Computed values

With HSE06, we obtain for the magnesium–manganese complex (Mg(Ga)–Mn(Ga)) in α-gallium nitride (charge -1, spin 2, about Cs symmetry, nucleus: Mg with 4 N at 2.03 to 2.09 Å, part of the defect, 3.13 Å from the atom with the most spin) a local spin population from Voronoi analysis of 0.001 electrons and a local s-channel spin population (PAW-sphere projection) of 0.001 electrons. Calculations on Mg on Si's site next to Ti on Si's site in 4H-SiC (space group P63mc) (4H polytype, charge 0, spin 1, on the quasi-cubic site of Si and the quasi-cubic site of Si, about C1 symmetry, nucleus: Si with 4 C at 1.86 to 1.88 Å, 1.86 Å from the atom with the most spin) with HSE06 (remark: the ground state is unsure) yield a local spin population from Voronoi analysis of 0.002 electrons, a local s-channel spin population (PAW-sphere projection) of -0.003 electrons, a N_p↑ − N_p↓ in the atom's PAW sphere of -0.006 electrons and an integrated d spin density inside the atomic PAW sphere of 0.009 electrons. With r2SCAN on HSE06 geometries, we obtain for the silicon–silicon complex (Si(Al)–Si(Al)) in α-alumina (charge -1, spin 1/2, about C3 symmetry, nucleus: Si with 3 O at 1.79 Å and 1 Si at 2.15 Å, part of the defect and with the most spin) (remark: this charge is never the stable one) a local spin population from Voronoi analysis of 0.513 electrons. With DD-PBE0 on HSE06 geometries, we obtain for the carbon–fluorine complex (C(O)–F(O)) in polar orthorhombic hafnium oxide (space group Pca2_1) (charge 0, spin 1/2, on the O site with 3 Hf at a mean 2.10 Å and the O site with 4 Hf at a mean 2.18 Å, about C1 symmetry, nucleus: Hf with 6 O at 2.07 to 2.30 Å and 1 C at 2.23 Å, 2.23 Å from the atom with the most spin) (remark: this charge is never the stable one; the electron may be partly the host's own) a local spin population from Voronoi analysis of 0.047 electrons. Calculations on the yttrium–zirconium complex (Y(Al)–Zr(Al)) in 2H-aluminum nitride (charge 0, spin 1/2, about Cs symmetry, nucleus: Zr with 5 N at 2.05 to 2.72 Å, part of the defect and with the most spin) with HSE06 yield a local spin population from Voronoi analysis of 0.529 electrons, a local s-channel spin population (PAW-sphere projection) of 0.035 electrons, a N_p↑ − N_p↓ in the atom's PAW sphere of -0.001 electrons and an integrated d spin density inside the atomic PAW sphere of 0.364 electrons. With HSE06, we obtain for the titanium–vacancy complex (Ti(Hf)–V(Si)) in hafnon (hafnium silicate) (charge -3, spin 1/2, about Cs symmetry, nucleus: Hf with 8 O at 1.92 to 2.36 Å, 4.5 Å from the atom with the most spin) a local spin population from Voronoi analysis of 0.002 electrons and an integrated d spin density inside the atomic PAW sphere of 0.002 electrons. Calculations on a substitutional chlorine atom in diamond cubic silicon (space group Fd-3m) (charge 0, spin 1/2, about C1 symmetry, nucleus: Si with 4 Si at 2.35 to 2.36 Å, 6.82 Å from the atom with the most spin) with DD-PBE0 on HSE06 geometries (remark: may be spin-contaminated) yield a local spin population from Voronoi analysis of 0.028 electrons. Calculations on Te on O's site in bixbyite In2O3 (space group Ia-3) (charge +1, spin 1/2, about C1 symmetry, nucleus: Te with 1 O at 2.25 Å and 4 In at 2.55 to 3.06 Å, part of the defect and with the most spin) with DD-PBE0 on HSE06 geometries (remark: this charge is never the stable one) yield a local spin population from Voronoi analysis of 0.353 electrons. With r2SCAN on HSE06 geometries, we obtain for a substitutional lithium atom in C (carbon) (space group Fd-3m) (charge 0, spin 3/2, about C3v symmetry, nucleus: C with 4 C at 1.48 to 1.55 Å, 1.48 Å from the atom with the most spin, mean of 3 alike) a local spin population from Voronoi analysis of 0.005 electrons. With DD-PBE0 on HSE06 geometries, we obtain for the fluorine–phosphorus complex (F(O)–P(Si)) in sinoite (disilicon dinitride oxide) (charge -1, spin 1/2, about C1 symmetry, nucleus: Si with 1 O at 1.63 Å and 3 N at 1.70 to 1.73 Å, 4.7 Å from the atom with the most spin) (remark: this charge is never the stable one) a local spin population from Voronoi analysis of 0.011 electrons. Calculations on the copper–indium complex (Cu(Zn)–In(Zn)) in wurtzite zinc oxide (charge +1, spin 1/2, about C1 symmetry, nucleus: Zn with 4 O at 1.94 to 2.00 Å, 3.34 Å from the atom with the most spin) with PBEsol on HSE06 geometries yield a local spin population from Voronoi analysis of 0.001 electrons. Calculations on N on P's site next to a vacancy of Ga in zinc-blende GaP (space group F-43m) (charge -1, spin 1, about C3v symmetry, nucleus: Ga with 4 P at 2.36 to 2.37 Å, 4.6 Å from the atom with the most spin, mean of 6 alike) with HSE06 yield a local spin population from Voronoi analysis of -0.001 electrons, a local s-channel spin population (PAW-sphere projection) of -0.001 electrons, a N_p↑ − N_p↓ in the atom's PAW sphere of -0.002 electrons and an integrated d spin density inside the atomic PAW sphere of 0.001 electrons.